Within r2SCAN+rVV10, 2H-MoSe₂ (P6₃/mmc) is found to have a mean atomic volume of 20.9 A^3/atom.